Simulation summary

the head-to-tail 90° domain wall on (101) in tetragonal PbTiO3 by r²SCAN+rVV10 (remark: this method missed its lab check) → δDW (2ξ of tanh profile) 3.5 Å
pair of neutral Sc and Rb atoms in vacuum, lowest electronic state found, relative to the separated-atom limit by scalar-relativistic Hartree-Fock (remark: not checked against measurements) → energy relative to the separated atoms at R = 2 Å 6.276 eV, energy relative to the separated atoms at R = 2.2 Å 3.979 eV, energy relative to the separated atoms at R = 2.4 Å 2.671 eV, energy relative to the separated atoms at R = 2.6 Å 1.860 eV, energy relative to the separated atoms at R = 2.8 Å 1.326 eV, energy relative to the separated atoms at R = 3 Å 0.961 eV
Ruddlesden-Popper Sr3Ti2O7 with 2 Sr replaced by Ca per 2 formula units, lowest arrangement found, stress-free, space group Cc, the ideal Ruddlesden-Popper cell's axes a ≤ b by LDA (remark: not checked against measurements; the cell is polar, so this may be a frozen ferroelectric's response; includes local shifts around the defects) → P_ionic from formal oxidation states 9.7 μC/cm²
gaseous YCp2⁻, singlet, anion of: bis(cyclopentadienyl)yttrium by r²SCAN-D4//ωB97X-D3(BJ) → triplet energy relative to the singlet (without ZPE) 0.02 eV
4H-silicon carbide, carbon divacancy (VC–VC), C(k) and C(k) sites, total magnetization 0 μ_B (q = 0) and 1 μ_B (q = -1) by HISS (remark: this method missed its lab check) → (−1/0) thermodynamic transition level above the valence band edge 2.73 eV, (−1/0) thermodynamic transition level below the conduction band edge 0.95 eV
gas-phase EI fragmentation NbF5 + e⁻ → [NbF4]⁺ + F + 2e⁻ by r²SCAN-D4//ωB97X-D3(BJ) (remark: not checked against measurements) → minimum energy thermochemically required for the reaction at 0 K 13.52 eV
gas-phase dissociative electron attachment e⁻ + Nb(O)Me2 → NbMe2 + O⁻ by r²SCAN-D4//ωB97X-D3(BJ) (remark: not checked against measurements) → minimum energy thermochemically required for the reaction at 0 K 6.35 eV
amorphous In-Ga mixed oxide with a molar In-to-Ga ratio of 1:1, O atom (bonded to 3 Ga; 2.73 Å from the defect) at an O vacancy holding one H (charge -1; as H on metal; the missing O was bonded to 1 In and 2 Ga; nearest metals Ga at 1.9 Å, Ga at 2.0 Å, In at 2.2 Å, In at 3.1 Å and Ga at 3.2 Å) by r²SCAN (remark: not checked against measurements; a learned potential made the glass; it may ionize in a larger cell; metals trap two of the electrons, and in HSE06 such forms are almost never as stable as charge +1; without the cell's charged background, about 0.2 eV higher per unit of positive charge; with the core hole its sign may differ) → initial-state O 1s core-level binding energy shift relative to the O average in the defect-free film 0.25 eV, initial-state O 1s core-level binding energy shift relative to the same atom in the defect-free structure -0.11 eV
SiCH3* + H* → CH4* + Si* step on the Si-terminated (111) facet of NiSi2 by optB88-vdW//rev-vdW-DF2 (remark: not checked against measurements) → ΔE_rxn (species adsorbed separately) -0.10 eV
near-interface V_N, Si3N4 on the polar faces of GaN, GaN (0001) Ga-face against Si3N4, interface 1, 1.4 Å into GaN, site bonded to 4 Ga by TASK (remark: one site in one model; the same calculation in HSE06 missed its lab check) → (+1/0) charge transition level above the VBM of GaN 2.60 eV, (0/-1) charge transition level above the VBM of GaN 2.79 eV
reaction Ru(acac)(CO)* → Ru(acac)* + CO* on Ru(10-11), acac: acetylacetonate by rev-vdW-DF2 → Ru-O bond length in the transition state (breaking bond) 2.93 Å, absolute value of the transition-state imaginary frequency, frozen slab 47 cm-1, net atomic Bader charges summed over the adsorbate in the transition state -0.85 e, change in forward activation energy on including zero-point energy -0.03 eV
amorphous In-Zn oxide (In:Zn = 5:1), O atom (bonded to 4 In; to 3 In without the defect; 2.20 Å from the defect) at an O vacancy holding one H (charge +1; as H on metal; the missing O was bonded to 4 In; nearest metals In at 2.2 Å, In at 2.3 Å, In at 2.5 Å, In at 2.7 Å and Zn at 2.9 Å) by LAK on r²SCAN geometries (remark: such values missed their lab check; a learned potential made the glass; the sign means little, as η is near 1) → ¹⁷O quadrupole coupling constant (C_Q) 0.57 MHz